First-principles data

the aqueous conversion of [Zr(O2)(H2O)6]²⁺ (distorted dodecahedral, singlet, ligand bound by 2 O) to [Zr(HO2)(OH)(H2O)5]²⁺ (dodecahedral, singlet, ligand bound by 1 O and 1 OH, protonated at coordinated O) (balanced by liquid water; ligand, in any protonation state: peroxide) was studied in ωB97M-V/SMD//B3LYP-D4 with no outer waters (remark: not checked against measurements), where its standard Gibbs energy change at 25 °C equals 7.2 kJ/mol.
the aqueous conversion of [Ta(O2)2(OH)(H2O)3] (distorted dodecahedral, singlet, ligand bound by 4 O) to [Ta(O2)2(OH)(H2O)2] (pentagonal bipyramidal, singlet, ligand bound by 4 O) (balanced by liquid water; ligand, in any protonation state: peroxide) was studied in LC-ωPBE-D3(BJ)/SMD//B3LYP-D4 with no outer waters (remark: not checked against measurements), where its standard Gibbs energy change at 25 °C equals -4.5 kJ/mol.
Within LC-ωPBE-D3(BJ)/SMD//B3LYP-D4 with no outer waters, the aqueous conversion of [Ta(HPO4)(OH)4(H2O)]⁻ (octahedral, singlet, ligand bound by 1 phosphoryl O, protonated at phosphoryl O) to [Ta(HPO4)(OH)4]⁻ (octahedral, singlet, ligand bound by 2 phosphoryl O, protonated at phosphoryl O) (balanced by liquid water; ligand, in any protonation state: phosphate) (remark: not checked against measurements) is found to have a standard Gibbs energy change at 25 °C of -1.4 kJ/mol.
the aqueous conversion of [Y(HO2)(H2O)6]²⁺ (distorted dodecahedral, singlet, ligand bound by 1 O and 1 OH, protonated at coordinated O) to [Y(HO2)(H2O)7]²⁺ (dodecahedral, singlet, ligand bound by 1 O, protonated at O) (balanced by liquid water; ligand, in any protonation state: peroxide) was studied in PBE0-D3(BJ)/SMD//B3LYP-D4 with no outer waters (remark: not checked against measurements), where its standard Gibbs energy change at 25 °C equals 17.7 kJ/mol.
Within ωB97M-V/SMD//B3LYP-D4 with 12 explicit outer waters and a learned potential's vibrations, the aqueous conversion of [La(C2H3O2)(H2O)8]²⁺ (capped square antiprismatic, singlet, ligand bound by 1 carboxyl O) to [La(C2H3O2)(H2O)7]²⁺ (capped square antiprismatic, singlet, ligand bound by 2 carboxyl O) (balanced by liquid water; ligand, in any protonation state: acetate) (remark: not checked against measurements; unsure by about 10 kJ/mol) is found to have a standard Gibbs energy change at 25 °C of 20.0 kJ/mol.
Within ωB97M-V/SMD//B3LYP-D4 with no outer waters, the aqueous conversion of [Hf(HPO4)(H2PO4)(OH)(H2O)3] (pentagonal bipyramidal, singlet, ligand bound by 3 phosphoryl O, protonated at phosphoryl O ×3) to [Hf(HPO4)(H2PO4)(OH)(H2O)4] (pentagonal bipyramidal, singlet, ligand bound by 2 phosphoryl O, protonated at phosphoryl O ×3) (balanced by liquid water; ligand, in any protonation state: phosphate) (remark: not checked against measurements) is found to have a standard Gibbs energy change at 25 °C of 27.9 kJ/mol.
Within ωB97M-V/SMD//B3LYP-D4 with no outer waters, the aqueous conversion of [Ag(NH2OH)(H2O)3]⁺ (roughly seesaw, singlet, ligand bound by 1 amine N, protonated at O on N) to [Ag(NH2OH)(H2O)2]⁺ (T-shaped, singlet, ligand bound by 1 amine N, protonated at O on N) (balanced by liquid water; ligand, in any protonation state: hydroxylamine) (remark: not checked against measurements) is found to have a standard Gibbs energy change at 25 °C of -0.6 kJ/mol.
Within ωB97M-V/SMD//B3LYP-D4 with 12 explicit outer waters and a learned potential's vibrations, the aqueous conversion of [Ti(C6H6NO6)(OH)(H2O)] (octahedral, singlet, ligand bound by 1 amine N and 3 carboxyl O) to [Ti(C6H6NO6)(OH)(H2O)2] (pentagonal bipyramidal, singlet, ligand bound by 1 amine N and 3 carboxyl O) (balanced by liquid water; ligand, in any protonation state: nitrilotriacetate) (remark: not checked against measurements; unsure by about 10 kJ/mol) is found to have a standard Gibbs energy change at 25 °C of 4.0 kJ/mol.
the aqueous conversion of [Cu(C2H2N3)(H2O)5]⁺ (octahedral, doublet, ligand bound by 1 ring N) to [Cu(C2H3N3)(OH)(H2O)2]⁺ (square planar, doublet, ligand bound by 1 ring N, protonated at ring N) (balanced by liquid water; ligand, in any protonation state: 1,2,4-triazole) was studied in PBE0-D3(BJ)/SMD//B3LYP-D4 with no outer waters (remark: not checked against measurements), where its standard Gibbs energy change at 25 °C equals 2.4 kJ/mol.
Within PBE0-D3(BJ)/SMD//B3LYP-D4 with no outer waters, the aqueous conversion of [Co(S2O3)(H2O)5] (octahedral, quartet, ligand bound by 1 S) to [Co(S2O3)(H2O)3] (trigonal bipyramidal, quartet, ligand bound by 1 S and 1 sulfuryl O) (balanced by liquid water; ligand, in any protonation state: thiosulfate) (remark: not checked against measurements) is found to have a standard Gibbs energy change at 25 °C of 4.1 kJ/mol.
Within LC-ωPBE-D3(BJ)/SMD//B3LYP-D4 with no outer waters, the aqueous conversion of [Y(HO2)3(H2O)3] (roughly capped square antiprismatic, singlet, ligand bound by 3 O and 3 OH, protonated at coordinated O ×3) to [Y(HO2)3(H2O)2] (dodecahedral, singlet, ligand bound by 3 O and 3 OH, protonated at coordinated O ×3) (balanced by liquid water; ligand, in any protonation state: peroxide) (remark: not checked against measurements) is found to have a standard Gibbs energy change at 25 °C of 4.0 kJ/mol.
Within ωB97M-V/SMD//B3LYP-D4 with 12 explicit outer waters and a learned potential's vibrations, the aqueous conversion of [Hf(HPO4)(OH)4(H2O)]²⁻ (octahedral, singlet, ligand bound by 1 phosphoryl O, protonated at phosphoryl O) to [Hf(H2PO4)(OH)5]²⁻ (octahedral, singlet, ligand bound by 1 phosphoryl O, protonated at phosphoryl O ×2) (balanced by liquid water; ligand, in any protonation state: phosphate) (remark: not checked against measurements; unsure by about 10 kJ/mol) is found to have a standard Gibbs energy change at 25 °C of 13.0 kJ/mol.
Within PBE0-D3(BJ)/SMD//B3LYP-D4 with no outer waters, the aqueous conversion of [PbF2(H2O)] (distorted trigonal pyramidal, singlet) to [PbF2(H2O)2] (seesaw, singlet) (mass-balanced with liquid-phase water) (remark: not checked against measurements) is found to have a standard Gibbs energy change at 25 °C of 9.4 kJ/mol.
Within r²SCAN-D4/SMD//B3LYP-D4 with no outer waters, the aqueous conversion of [Cu(C4H4NO2)(H2O)4]⁺ (square pyramidal, doublet, ligand bound by 1 amide N) to [Cu(C4H4NO2)(H2O)5]⁺ (octahedral, doublet, ligand bound by 1 amide N) (balanced by liquid water; ligand, in any protonation state: succinimidate) (remark: not checked against measurements) is found to have a standard Gibbs energy change at 25 °C of 3.5 kJ/mol.
the aqueous conversion of [Ga(C4H5O6)(H2O)5]²⁺ (octahedral, singlet, ligand bound by 1 carboxyl O, protonated at alcohol O ×2 and carboxyl O) to [Ga(C4H5O6)(H2O)4]²⁺ (octahedral, singlet, ligand bound by 1 alcohol OH and 1 carboxyl O, protonated at alcohol O, carboxyl O and coordinated alcohol O) (balanced by liquid water; ligand, in any protonation state: L-tartrate) was studied in LC-ωPBE-D3(BJ)/SMD//B3LYP-D4 with no outer waters (remark: not checked against measurements), where its standard Gibbs energy change at 25 °C equals 1.6 kJ/mol.
the aqueous conversion of [Hf(H2O)8]⁴⁺ (square antiprismatic, singlet) to [Hf(H2O)9]⁴⁺ (tricapped trigonal prismatic, singlet) (mass-balanced with liquid-phase water) was studied in LC-ωPBE-D3(BJ)/SMD//B3LYP-D4 with no outer waters (remark: not checked against measurements), where its standard Gibbs energy change at 25 °C equals 32.3 kJ/mol.